First-principles data

DD-r2SCANH run on Be2Al2Si2P5N (space group #1) finished: calculated band gap = 1.85 eV
GGA-PBEsol run on Rb2TaSI5 (space group #107) finished: calculated band gap = 0.71 eV
GGA-PBEsol run on Ge3Se2Te (space group #15) finished: calculated band gap = 0.00 eV
HSE run on magnesium gallium tin nitride (MgGa2SnN4) (space group #25) finished: calculated band gap = 1.68 eV
HISS run on rubidium lithium fluoride (RbLi2F3) (space group #71) finished: calculated band gap = 10.60 eV
r²SCAN run on Ti-Fe compound TiFe (space group #65) (remark: doubtful) finished: calculated band gap = 0.00 eV [expt.: TiFe (CsCl type, Pm-3m): band gap 0 eV (a metal, no gap)]
PBEsol+DMFT run on barium ruthenium carbide (BaRu2C2) (space group #139), in the BaFe2C2 lattice finished: calculated band gap = 0.00 eV
HSE run on BaMgB2O5 (space group #5) finished: calculated band gap = 6.09 eV